Calculated properties

GaB3N2As2 (space group Cm); GFN1-xTB (tight binding); density of states N(E) averaged over approximately E$_F$ ± 0.2 eV 0.157 states/eV per atom
ordered HgS$_{0.5}$Te$_{0.5}$ (space group #123), 3 GPa; DFT-PBE (remark: doubtful: it includes the strain energy of another functional's geometry); enthalpy with the P4/nmm phase taken as zero 33.40 meV per atom